| Crystal | Theory | Result |
|---|---|---|
| the reaction cyclo[CH(O)CHCHCHCHCH]* + O* → cyclo[CCH(O)CHCHCHCH]* + OH* on Ru(10-11) | harmonic transition-state theory on RPBE//rev-vdW-DF2 | lg(kf/s⁻¹) at 200 °C, site-normalised, unit coverages -3.4; lg(kf/s⁻¹) at 300 °C, site-normalised, unit coverages -0.5; lg(kf/s⁻¹) at 400 °C, site-normalised, unit coverages 1.5; log10 of the site-normalized backward rate constant in s⁻¹ at unit coverages, 300 °C 5.2 |
| elementary step CH3CH(CH3)OH* + * → CH3C(CH3)OH* + H* on Mo(110) | harmonic transition-state theory on RPBE//rev-vdW-DF2 | log10 of the forward rate constant in s⁻¹ at 200 °C 2.6; log10 of the forward rate constant in s⁻¹ at 300 °C 4.4; log10 of the forward rate constant in s⁻¹ at 400 °C 5.7; log10 of the site-normalized backward rate constant in s⁻¹ at unit coverages, 300 °C 5.3; reactive sticking coefficient at 300 °C (log10) -11.7 |